{"compound": "scandium oxychloride", "space_group": "Pmmn, #59", "method": "r2SCAN+rVV10 with independent particles and HSE06's gap, at long wavelengths", "static birefringence Δn (IPA)": 0.100, "static refractive index in the independent-particle approximation": 1.85}
{"compound": "K3In5Se8", "space_group": "P422", "method": "r2SCAN+rVV10 with independent particles and HSE06's gap, at long wavelengths", "static birefringence Δn (IPA)": 0.181, "static refractive index in the independent-particle approximation": 2.54}
{"compound": "NaReO2F4", "space_group": "P-421m, #113", "method": "r2SCAN+rVV10 with independent particles and HSE06's gap, at long wavelengths", "static birefringence Δn (IPA)": 0.021, "static refractive index in the independent-particle approximation": 1.72}
{"compound": "Mg4SbBr5", "space_group": "C2/m, #12", "method": "r2SCAN+rVV10 with independent particles and HSE06's gap, at long wavelengths", "static birefringence Δn (IPA)": 0.141, "static refractive index in the independent-particle approximation": 2.17}
{"compound": "Ba3ReN4F", "space_group": "I4/mcm, #140", "method": "r2SCAN with independent particles and HSE06's gap, at long wavelengths", "static birefringence Δn (IPA)": 0.099, "static refractive index in the independent-particle approximation": 2.31}
{"compound": "SrP", "space_group": "P-62m, #189", "method": "r2SCAN+rVV10 with independent particles and HSE06's gap, at long wavelengths", "static birefringence Δn (IPA)": 0.463, "static refractive index in the independent-particle approximation": 2.60}
{"compound": "Hg2CdSnF6", "space_group": "Pnnm, #58", "method": "r2SCAN with independent particles and HSE06's gap, at long wavelengths", "static birefringence Δn (IPA)": 0.163, "static refractive index in the independent-particle approximation": 1.90}
{"compound": "MgAl2GeSb4", "space_group": "I-4, #82", "method": "r2SCAN+rVV10 with independent particles and HSE06's gap, at long wavelengths", "static birefringence Δn (IPA)": 0.061, "static refractive index in the independent-particle approximation": 3.46}